Task: estimate the r²SCAN result for the (210) face of VCoSi in Pnma, orthorhombic.
Answer: γ_surf 2.49 J/m2

Q: What does r²SCAN give for the (100) face of TaNb3Mn8AlSn3 in Pm-3m, cubic?
A: The γ_surf is 1.56 J/m2.

Q: What does r²SCAN give for the (120) face of chlorine(V) fluoride (ClF5) in I4, tetragonal?
A: The γ_surf is 0.01 J/m2.

Q: What does r2SCAN+rVV10 give for the (104) face of AgHg2InTe4 in I-42m, tetragonal?
A: The γ_surf is 0.35 J/m2.

Q: What does r2SCAN+rVV10 give for the (021) face of Ag2BiIO6 in C2/m, monoclinic?
A: The γ_surf is 1.01 J/m2.

Task: estimate the r²SCAN result for the (11-23) face of Ti6C in R-3, rhombohedral.
Answer: γ_surf 2.07 J/m2

Q: What does r2SCAN+rVV10 give for the (01-12) face of Tl6Se2S in P-3, trigonal?
A: The γ_surf is 0.34 J/m2.

Task: estimate the r²SCAN result for the (10-14) face of barium orthoborate (Ba3(BO3)2) in R-3c, rhombohedral.
Answer: γ_surf 0.55 J/m2

Task: estimate the r²SCAN result for the (112) surface of TiNiP in Pnma (no spin).
Answer: γ_surf 1.94 J/m2

Task: estimate the r²SCAN result for the (001) face of BeB4C2N2 in Pnma, orthorhombic.
Answer: γ_surf 0.67 J/m2

Q: What does r²SCAN give for the (11-20) face of Co5Ni in P-62m, hexagonal?
A: The γ_surf is 2.40 J/m2.

Task: estimate the r2SCAN+U result for the (120) face of manganese(II) metasilicate (MnSiO3) in P2_1/c, monoclinic.
Answer: γ_surf 1.02 J/m2

Q: What does r2SCAN+rVV10 give for the (111) face of Y2Rh2IrAuHg2 in Pmmm, orthorhombic?
A: The γ_surf is 1.73 J/m2.

Q: What does r²SCAN give for the (110) surface of LiGaGeSiN4 in I-4 (remark: may be polar)?
A: The γ_surf is 2.46 J/m2.

Q: What does r²SCAN give for the (001) face of MgGaNOF6 in Ima2, orthorhombic (remark: may be polar)?
A: The γ_surf is 0.58 J/m2.

Task: estimate the r²SCAN result for the (01-11) face of alpha-trimagnesium diantimonide.
Answer: γ_surf 0.41 J/m2

Task: estimate the r²SCAN result for the (11-20) face of Fe3IrO6 in R-3, rhombohedral.
Answer: γ_surf 1.21 J/m2

Task: estimate the r²SCAN result for the (21-31) face of LuScVFe3 in R3m, rhombohedral.
Answer: γ_surf 2.02 J/m2

Task: estimate the r²SCAN result for the (1-11) surface of Ca3YAlTi3O12 in P1.
Answer: γ_surf 1.43 J/m2

Q: What does r²SCAN give for the (010) face of K5SiP3 in P2_1/c, monoclinic?
A: The γ_surf is 0.23 J/m2.

Q: What does r²SCAN give for the (101) face of tellurium(VI) oxide (TeO3) in P4_12_12, tetragonal (remark: perhaps lowered by a distortion)?
A: The γ_surf is 0.12 J/m2.

Q: What does r²SCAN give for the (130) face of CsScS2 in C2/c, monoclinic?
A: The γ_surf is 0.16 J/m2.

Q: What does r²SCAN give for the (110) surface of Cu3MnCr4O12 in Im-3?
A: The γ_surf is 1.27 J/m2.

Task: estimate the r2SCAN+U result for the (100) face of Ni2Fe2O5 in C2/m, monoclinic.
Answer: γ_surf 0.86 J/m2

Q: What does r²SCAN give for the (0001) face of V2Mn3Ga in P-3m1, trigonal?
A: The γ_surf is 2.06 J/m2.

Q: What does r²SCAN give for the (011) face of VCrCo2Si2 in Pmn2_1, orthorhombic?
A: The γ_surf is 2.40 J/m2.

Task: estimate the r²SCAN result for the (001) surface of LaCrCoSi2 in P4/nmm.
Answer: γ_surf 1.43 J/m2

Q: What does r²SCAN give for the (11-22) surface of YHg2 in P6/mmm?
A: The γ_surf is 0.89 J/m2.

Task: estimate the r²SCAN result for the (10-10) face of Ni12Ga7GeAs4 in P-6m2, hexagonal (non-spin-polarized).
Answer: γ_surf 1.26 J/m2

Q: What does r²SCAN give for the (10-11) surface of VN in P63/mmc?
A: The γ_surf is 2.43 J/m2.

Task: estimate the GGA-PBEsol result for the (001) face of V9InSn2 in Cmcm, orthorhombic.
Answer: γ_surf 1.97 J/m2

Task: estimate the r²SCAN result for the (112) face of chalcopyrite beryllium silicon nitride.
Answer: γ_surf 3.39 J/m2